Calculated properties

PBE+D3(BJ) gives a Cl_Se center (next to 3 W) in WTaSe4 (space group P-6m2, hexagonal) (1-in-16 doping, with +0.5% equibiaxial strain parallel to (0001)) a lattice constant a of 3.380 angstrom, a lattice constant c of 12.33 angstrom, an avg. dopant–NN distance (3 neighbors) of 2.493 angstrom and a relative change in volume per atom of -1.379 %.